First-principles data

Eu (P6_3/mmc, no. 194) was studied in PBEsol+SOC, where its magnetic moment equals 7.46 μB per atom.
Within HSE06, a (0 0 1)-oriented surface of Ag4SnSe5 (I4/m, no. 87) (film 5.5 angstroms in thickness) is found to have a calculated band gap of 0.00 eV.
A neutral tin-site vacancy (V_Sn) in Hf5AlSn2 (C2/c, no. 15) (32-atom supercell, elemental reference states) was studied in r2SCAN+SOC (remark: doubtful: it includes the strain energy of another functional's geometry), where its formation energy equals 3.68 eV.
A (10-11)-oriented surface of Co5Ge3 (P6_3/mcm, no. 193) (film 3.7 angstroms in thickness) was studied in HSE06, where its calculated band gap equals 0.00 eV.
A neutral yttrium-site vacancy (V_Y) (site 3 of 4) in Y6ScAlN8 (P2/m, no. 10) (calculated in a cell of 32 atoms) was studied in r²SCAN, where its mean outward shift of the defect site's first shell of neighbours equals 0.172 Å and its largest shift of a host atom equals 0.505 Å.
Manganese incorporated on the copper sublattice (Mn_Cu) in AgCuAl6 (Fm-3m, no. 225) (1 out of 4) was studied in r²SCAN (remark: doubtful), where its spin polarisation near the Fermi level equals -0.92 %.
VSe (Pnma, no. 62) was studied in GGA-PBEsol (remark: doubtful: two programs disagree under PBEsol), where its extinction coefficient at 589 nm equals 2.765.
Within MACE-MPA-0 (machine-learned potential), HfZrO4 (Pmn2_1, no. 31) is found to have a formation energy of -3.52 eV per atom.
Within GGA-PBEsol, Ba4ZnAg3Pb4 (Imm2, no. 44) is found to have a density of states within about 0.4 eV of the Fermi level of 0.801 states/eV per atom.
Ca2SnSe4 (Pbam, no. 55) was studied in GGA-PBEsol (remark: without LO-TO splitting), where its highest zone-center phonon equals 232 cm⁻¹.
A (10-10)-oriented surface of alpha-CuGaO2 (film 6.9 angstroms in thickness) was studied in vdW-DF2 (remark: doubtful: it includes the strain energy of another functional's geometry), where its surface energy equals 1.51 J/m².
Silver incorporated on the lead sublattice (Ag_Pb) in PbZnSe2 (P6_3mc, no. 186) (1 out of 8) was studied in r2SCAN+rVV10, where its lattice constant a equals 4.033 Å, its lattice constant c equals 15.22 Å, its mean distance from the doped site to its 3 nearest neighbours equals 2.515 Å and its change in volume per atom equals -0.616 %.
Within r2SCAN+rVV10, PdNiZn5 (P4/mmm, no. 123) is found to have a density of states within about 0.4 eV of the Fermi level of 0.331 states/eV per atom.
Hf2Zr2N3 (R3m, no. 160) was studied in r²SCAN, where its lattice constant a equals 3.207 Å and its lattice constant c equals 31.83 Å.
A neutral potassium-site vacancy (V_K) (14-fold site) in K5AgO2Cl2 (Cmmm, no. 65) (30-atom supercell, elemental reference states) was studied in LDA (remark: doubtful: it includes the strain energy of another functional's geometry), where its formation energy equals 2.54 eV.
A (1 0 0)-oriented surface of ScFeC2 (P4/nmm, no. 129) (film 6.6 angstroms in thickness) was studied in r2SCAN+rVV10, where its density of states within about 0.2 eV of the Fermi level equals 0.327 states/eV per atom, its spin polarisation near the Fermi level equals -8.20 % and its largest spin moment on one atom equals 2.882 μB.
A (11-20)-oriented surface of V2CSn MAX phase (P6_3/mmc, no. 194) (film 6.2 angstroms in thickness) was studied in r2SCAN+D3(BJ)-ATM+SOC (remark: doubtful: it includes the strain energy of another functional's geometry), where its surface energy equals 2.34 J/m².
A (1 0 0)-oriented surface of Hf3RhCo2 (Cmmm, no. 65) (film 9.0 angstroms in thickness) was studied in optPBE-vdW, where its work function equals 4.05 eV.
Within GGA-PBEsol, antimony incorporated on the germanium sublattice (Sb_Ge) in Mg3Sc3CuGe2 (P31m, no. 157) (1 out of 6) is found to have a substitution energy of 0.16 eV.
PdAuAgIn (P4_2/mmc, no. 131) was studied in BEEF-vdW, where its density of states within about 0.4 eV of the Fermi level equals 0.361 states/eV per atom.
Indium incorporated on the aluminum sublattice (In_Al) (site 1 of 3) in TiAl5 (C2/m, no. 12) (1 out of 30) was studied in r²SCAN, where its substitution energy equals 0.80 eV.
Within HSE06, KNa2ScI6 (R3, no. 146) is found to have a calculated widest gap near the Fermi level of 3.683 eV and a calculated gap between filled and empty levels of 3.683 eV.
Within r²SCAN, a (1 0 0)-oriented surface of Au4InSnSb2 (I4/mmm, no. 139) (film 8.5 angstroms in thickness) (remark: doubtful) is found to have a density of states within about 0.2 eV of the Fermi level of 0.391 states/eV per atom.
Within MS-PBEl, the (110) surface of MoIr2Al (P4/mmm) (4.0 Å film) is found to have a work function of 4.81 eV.
Ni4AuGa3 (P4/mmm, no. 123) was studied in optB88-vdW, where its density of states within about 0.4 eV of the Fermi level equals 0.489 states/eV per atom.
A (1 0 0)-oriented surface of La5Ir2Zn5 (C2/m, no. 12) (film 5.7 angstroms in thickness) was studied in BLYP, where its work function equals 1.44 eV.
TaAlB (Cmcm, no. 63) was studied in r²SCAN, where its lattice constant a equals 3.313 Å, its lattice constant b equals 14.57 Å, its lattice constant c equals 3.093 Å, its density equals 9.734 g/cm³, its mean distance to the nearest neighbour equals 2.226 Å and its shortest distance between two atoms equals 1.795 Å.
Within WC, magnesium incorporated on the zinc sublattice (Mg_Zn) (next to 6 Cu and 8 Zn) in Cu4Zn3 (I4/mmm, no. 139) (1 out of 15) (remark: doubtful: it includes the strain energy of another functional's geometry) is found to have a substitution energy of 0.17 eV.
Gallium incorporated on the silicon sublattice (Ga_Si) in CaMnSi2O6 (C2/c, no. 15) (1 out of 8) was studied in r²SCAN (remark: not the ground state), where its calculated widest gap near the Fermi level equals 2.259 eV and its calculated gap between filled and empty levels equals 0.086 eV.
Within LDA, a neutral Mn vacancy in Ca2MnSnSe4 (P2/m) (32-atom cell, from the pure elements) (remark: doubtful: it includes the strain energy of another functional's geometry) is found to have a formation energy of 0.29 eV.
Within r2SCAN+rVV10, a neutral Te vacancy in CoTeBr (Cm) (36-atom cell, from the pure elements) (remark: doubtful) is found to have a formation energy of 1.82 eV.
Within optB88-vdW, a (0 0 1)-oriented surface of Ta2Pd (Fmmm, no. 69) (film 12.8 angstroms in thickness) is found to have a work function of 5.24 eV.